{"compound": "MoOF4 on Mo(111)", "method": "rev-vdW-DF2", "remark": "some starts fell apart, so it may be short-lived", "shortest bond from adsorbate Mo to surface Mo [Å]": 2.69, "shortest bond from adsorbate F to surface Mo [Å]": 2.02, "shortest bond from adsorbate O to surface Mo [Å]": 2.03, "longest Mo-F bond length within the adsorbate [Å]": 2.18, "Mo-O bond length within the adsorbate [Å]": 2.02}